* fourth intermediate in the aqueous cleavage of the Si-N bond of Si(NHSiH3)2(NH2)-NH2 (a cluster model of silicon nitride) by water (helped by H2PO4⁻), 3 further explicit waters, etchant at 1 mol/L, associative path; at this point: adduct: ωB97M-V/SMD//B3LYP-D4 Wiberg bond order (WBO) of the silicon–nitrogen bond to the leaving group 0.40, IAO charge on the central Si atom 1.70 e, leaving N atom charge (IAO) -0.74 e
* second transition state in the aqueous cleavage of the Si-N bond of Si(NH2)2F-NHSiH3 (a cluster model of silicon nitride) by F⁻, 3 further explicit waters, etchant at 1 mol/L, associative path; at this point: 2 H transfers: ωB97M-V/SMD//B3LYP-D4 Wiberg bond order (WBO) of the silicon–nitrogen bond to the leaving group 0.74, IAO charge on the central Si atom 1.81 e, leaving N atom charge (IAO) -1.18 e
* second intermediate in the aqueous cleavage of the Si-N bond of Si(NH2)2F-NHSiH3 (a cluster model of silicon nitride) by HF with H3O⁺, 3 further explicit waters, etchant at 1 mol/L, its parts already together, associative path; at this point: adduct: ωB97M-V/SMD//B3LYP-D4 Wiberg bond order (WBO) of the silicon–nitrogen bond to the leaving group 0.68, IAO charge on the central Si atom 1.86 e, leaving N atom charge (IAO) -1.20 e, Wiberg bond index (WBI) for the new Si-O bond 0.43
* the first transition state in the aqueous cleavage of the Si-N bond of Si(NH2)(OH)2-NH2 (a cluster model of silicon nitride) by HF2⁻, 3 further explicit waters, etchant at 1 mol/L, associative path; at this point: Si-F forms: ωB97M-V/SMD//B3LYP-D4 Wiberg bond order (WBO) of the silicon–nitrogen bond to the leaving group 0.83, IAO charge on the central Si atom 1.87 e, leaving N atom charge (IAO) -1.02 e, Wiberg index for the partially formed Si-F bond 0.14
* second transition state in the aqueous cleavage of the Si-N bond of Si(SiH3)(NH2)2-NHSiH3 (a cluster model of silicon-rich nitride) by H3PO4, 3 further explicit waters, etchant at 1 mol/L, associative path; at this point: 2 H transfers: ωB97M-V/SMD//B3LYP-D4 Wiberg bond order (WBO) of the silicon–nitrogen bond to the leaving group 0.80, IAO charge on the central Si atom 1.37 e, leaving N atom charge (IAO) -1.16 e
* third transition state in the aqueous cleavage of the Si-N bond of SiF3-NH2 (a cluster model of silicon nitride) by acid hydrolysis with H3O⁺, 3 further explicit waters, etchant at 1 mol/L, associative path; at this point: H transfer: ωB97M-V/SMD//B3LYP-D4 (remark: a structure keeps a stray imaginary mode) Wiberg bond order (WBO) of the silicon–nitrogen bond to the leaving group 0.48, IAO charge on the central Si atom 2.04 e, leaving N atom charge (IAO) -0.77 e
* second transition state in the aqueous cleavage of the Si-N bond of SiH(NH2)2-NHSiH3 (a cluster model of hydrogen-rich nitride or polysilazane) by HF2⁻, 3 further explicit waters, etchant at 1 mol/L, associative path; at this point: Si-F forms: ωB97M-V/SMD//B3LYP-D4 Wiberg bond order (WBO) of the silicon–nitrogen bond to the leaving group 0.69, IAO charge on the central Si atom 1.54 e, leaving N atom charge (IAO) -1.20 e, Wiberg index for the partially formed Si-F bond 0.15
* third intermediate in the aqueous cleavage of the Si-N bond of Si(NH2)2(OH)-NHSiH3 (a cluster model of silicon nitride) by two HF, 3 further explicit waters, etchant at 1 mol/L, its parts already together, associative path; at this point: adduct: ωB97M-V/SMD//B3LYP-D4 Wiberg bond order (WBO) of the silicon–nitrogen bond to the leaving group 0.65, IAO charge on the central Si atom 1.84 e, leaving N atom charge (IAO) -1.20 e
* first intermediate in the aqueous cleavage of the Si-N bond of Si(CH3)(OH)2-NHSiH3 (a cluster model of SiCN) by F⁻, 3 further explicit waters, etchant at 1 mol/L, associative path; at this point: adduct: ωB97M-V/SMD//B3LYP-D4 Wiberg bond order (WBO) of the silicon–nitrogen bond to the leaving group 0.71, IAO charge on the central Si atom 1.76 e, leaving N atom charge (IAO) -1.16 e, Wiberg bond index (WBI) for the new Si-F bond 0.40
* first intermediate (INT1) of HF-promoted hydrolytic Si–N scission in the SiN_x model cluster Si(NH₂)₃-N(SiH₃)₂ in water, 3 further explicit waters, etchant at 1 mol/L, associative path; at this point: adduct: ωB97M-V/SMD//B3LYP-D4 Wiberg bond order (WBO) of the silicon–nitrogen bond to the leaving group 0.64, IAO charge on the central Si atom 1.70 e, leaving N atom charge (IAO) -1.34 e, Wiberg bond index (WBI) for the new Si-O bond 0.45
* fifth intermediate in the aqueous cleavage of the Si-N bond of Si(NH2)2F-NH2 (a cluster model of silicon nitride) by HF with H3O⁺, 3 further explicit waters, etchant at 1 mol/L, its parts already together, associative path; at this point: adduct: ωB97M-V/SMD//B3LYP-D4 Wiberg bond order (WBO) of the silicon–nitrogen bond to the leaving group 0.48, IAO charge on the central Si atom 1.88 e, leaving N atom charge (IAO) -0.76 e, Wiberg bond index (WBI) for the new Si-O bond 0.60
* first intermediate (IM1) in the aqueous reaction of the HF₂⁻ ion with SiF₃-NHSiH₃ (silicon nitride cluster model, Si-N cleavage), 3 further explicit waters, etchant at 1 mol/L, associative path; at this point: adduct: ωB97M-V/SMD//B3LYP-D4 Wiberg bond order (WBO) of the silicon–nitrogen bond to the leaving group 0.74, IAO charge on the central Si atom 2.00 e, leaving N atom charge (IAO) -1.19 e